Computed values

(100)-oriented tetragonal Ga2Zn2Sc surface (#139), 5.9 Å thick film by r2SCAN → average nearest-neighbor distance 2.587 Å, distance between the top and bottom atomic planes of the slab 4.423 Å, closest atom–atom distance 2.465 Å
hexagonal Sn3La3Ca2 (#193), neutral V_{La} center, 32-atom host supercell, chemical potentials taken from the elemental phases by r2SCAN → defect formation energy 2.50 eV
Sn2PtSe6 (C2/m) by HSE06+D3 → calculated bandgap 1.26 eV
tetragonal ordered Hf0.25Zr0.75N (#123), F_{N} center (next to 6 Zr), substituted fraction x = 1/16 by HISS → mean density of states in a window of roughly ±0.4 eV centred on EF 0.289 states/eV per atom
laurionite-type HPbOI by sX-LDA → calculated direct band gap 3.409 eV
Sr2In3GaO8 (R-3m) by r2SCAN → arithmetic mean of the Voigt and Reuss shear moduli 31.43 GPa, polycrystalline Young's modulus (Hill) 87.38 GPa, energy of mixing ΔE_mix (reference states: SrIn2O4 and SrGa2O4, both in space group Fd-3m) 7.078 meV per atom, Poisson's ratio (Hill) 0.390, polycrystalline longitudinal sound velocity 5.442 km s⁻¹, transverse acoustic velocity vT in polycrystalline form 2.310 km s⁻¹
monoclinic PtSnS2Se2 (#8) by r2SCAN+D3(BJ)-ATM+SOC (remark: doubtful: it includes the strain energy of another functional's geometry) → formation energy -0.49 eV atom⁻¹
AgFeZr2F11 (C2/m), Hf substituting for Zr, 1 in 4 by PBEsol → ΔE_sub -0.08 eV
monoclinic AgNCS (#11) by r2SCAN (remark: doubtful) → harmonic average of the effective mass of holes over crystal directions 0.694 m_e
monoclinic SnCu4Mn (#8), neutral O_{i} center, 36-atom host supercell by r2SCAN → mean density of states in a window of roughly ±0.4 eV centred on EF 0.244 states/eV per atom, spin polarization near EF 0.07 %, total spin magnetic moment of the cell 0.155 μ_B, largest on-site spin moment 4.309 μ_B
Sn2TiS6, isolated sheet by r2SCAN → ionization energy 7.08 eV
(001)-oriented monoclinic VAlO4 surface (#12), 6.0 Å thick film by r2SCAN → ionization energy 7.39 eV